Calculated properties

Calculations on ZnHfO3 (R-3) with LDA yield a calculated electronic band gap of 3.9 eV.
With HSE06, we obtain for a (010) slab of Ca6SeTe5 (C2/m) (6.6 Å thin film) a calculated electronic band gap of 1.7 eV.